First-principles data

compound  space group  case  functional  remark  result
Ga2InBa5  No. 69  -  HSE12s  -  density of electronic states g(E) within roughly 0.4 eV on either side of the Fermi level 0.967 states/eV per atom
IrNdP  No. 109  (110) face, film 4.3 angstroms in thickness  DFT-PBEsol  -  mean nearest-neighbor separation 2.423 Å; z_max − z_min of the slab's atomic positions 2.946 Å; min. internuclear distance 2.202 Å
SnInSb  No. 160  (11-20) face, film 8.5 angstroms in thickness  DFT-r2SCAN  -  mean nearest-neighbor separation 2.922 Å; z_max − z_min of the slab's atomic positions 7.500 Å; min. internuclear distance 2.857 Å
Al3PtRhRu  No. 38  neutral Al monovacancy (next to 6 Al, 2 Pt, 4 Rh and 2 Ru), cell size N_atoms = 24  DFT-HSE06  -  density of electronic states g(E) within roughly 0.4 eV on either side of the Fermi level 0.159 states/eV per atom
CuAu3Mg  No. 15  Sn-for-Mg substitution, 1 of 6 replaced  DFT-HSE06  -  substitution energy E_sub 1.1 eV
Sc3AgRh2Ge3  Amm2  -  DFT-PBEsol  -  Debye temperature derived from elastic moduli 391.5 K
Hf8CN4  R-3m  S substituting for N (site 2 of 2), 1 in 8  DFT-r2SCAN  -  a 6.479 Å; cell parameter along the c axis 15.90 Å; doped-site bond distance d_avg, averaged over the 6 nearest neighbours 2.414 Å; per-atom volume change ΔV/V_0 2.906 %
Bi2SnIn2Ca  No. 26  -  optB88-vdW  -  density of electronic states g(E) within roughly 0.4 eV on either side of the Fermi level 0.436 states/eV per atom
TiMnO4  I-4m2  (100) surface, 5.6 Å film  DFT-HSE06  -  magnetization M 0.5 μB per atom
Ti4NO  No. 109  (110) face, film 12.3 angstroms in thickness  HISS  doubtful: the cells may differ in a second way, such as a distortion that only some of them made, so their differences needn't come from the stated change  vacuum work function 3.3 eV
CoNbB2  No. 62  -  DFT-r2SCAN  -  density of electronic states g(E) within roughly 0.4 eV on either side of the Fermi level 0.499 states/eV per atom
Ga4BP5  No. 160  (11-20) face, film 5.6 angstroms in thickness  DFT-r2SCAN  -  E_vac − E_CBM 4.8 eV
Hf2ZrSnSe8  P2/m  S substituting for Se (site 2 of 4), 1 in 16  HSE06+D3(BJ)  doubtful: it includes the strain energy of another functional's geometry  substitution energy E_sub -0.5 eV
Ti3FeS6  P-31c  neutral Fe vacancy, 40-atom cell, from the pure elements  DFT-r2SCAN  -  defect formation energy 0.9 eV
RhCaSb2  No. 129  (100) face, film 8.6 angstroms in thickness  DFT-HSE06  doubtful  density of electronic states g(E) within roughly 0.2 eV on either side of the Fermi level 0.185 states/eV per atom
ScPdNi4  F-43m  Zr substituting for Sc, 1 in 4  revTPSS  -  density of electronic states g(E) within roughly 0.4 eV on either side of the Fermi level 1.209 states/eV per atom